Simulation summary

1. NiCu2Zn2 [I4/mmm, tetragonal], (001) surface, spin polarization neglected: r2SCAN specific surface energy 1.48 J m-2
2. Ag13Cu4Te3I15 [Pmm2], (121) surface: r2SCAN+rVV10 (remark: perhaps lowered by a distortion) specific surface energy 0.20 J m-2